crystal, space group, system, method, remark, result
AlInCu₂S₄, I4̄2m, -, GGA-PBEsol, -, E_form -0.68 eV atom⁻¹
PdIr₂Y₄, R3̄m, -, vdW-DF-C09, doubtful: it includes the strain energy of another functional's geometry, E_form -0.82 eV atom⁻¹
Ba8Ca, I4/mmm, "(100) surface, 6.4 Å film", HSE, -, workfunction 2.32 eV
PtGdP, -, "film, in (112̄0) orientation,, about 10 Å thick", r²SCAN, -, DOS near EF (about ±0.2 eV) 0.270 states/eV per atom; electron spin polarization in an energy window around EF 10.79 %; maximum atom-resolved spin moment 7.108 μB